## Pb4Zr3TiO12 [P1]
r2SCAN meta-GGA results
formation energy: -2.7 eV per atom